Computed values

## Pt3Au2 (R-3m)
r2SCAN meta-GGA results
ΔH_f: 0.03 eV per atom

## VZn₂ (P6/mmm)
r2SCAN meta-GGA results
remark: not the ground state; doubtful
ΔH_f: 0.06 eV per atom

## Sc₂Ir (I4/mmm)
HSE06 hybrid DFT results
ΔH_f: -0.83 eV per atom

## KAuCl₂ (P6₃/mmc)
PET-MAD-S 1.6 (machine-learned potential) results
ΔH_f: -1.27 eV per atom

## TiSnPtSe₆ (P312)
r2SCAN+rVV10+SOC results
ΔH_f: -0.66 eV per atom

## Ba₂ScHfO₆ (Fm3̄m)
TM results
ΔH_f: -3.25 eV per atom

## Ag2In2TeS3 (C2)
DFT (PBEsol) results
ΔH_f: -0.37 eV per atom

## Hf₂TiS₅Se (Cm)
r2SCAN+D3(BJ) results
ΔH_f: -1.73 eV per atom

## tungsten tetraboride (P6₃/mmc)
SCAN results
ΔH_f: -0.18 eV per atom

## BaPd2P4 (I4/mmm)
MACE-MPA-0 (machine-learned potential) results
ΔH_f: -0.69 eV per atom

## Hf₃SeS₂ (Cmcm)
LAK results
remark: doubtful: it includes the strain energy of another functional's geometry
ΔH_f: -1.25 eV per atom

## ScTi₂N₃ (P3̄m1)
r2SCAN+SOC results
ΔH_f: -2.04 eV per atom

## Ge₄S₃Se₃Te₂ (P3m1)
rVV10 results
ΔH_f: -0.10 eV per atom

## MgScTi (P4/nmm)
DFT (PBEsol) results
ΔH_f: 0.02 eV per atom

## AuCuGa (P3m1)
HSE06 hybrid DFT results
ΔH_f: -0.11 eV per atom

## Sn3Te (P4/mmm)
AM05+SOC results
remark: doubtful: it includes the strain energy of another functional's geometry
ΔH_f: -0.08 eV per atom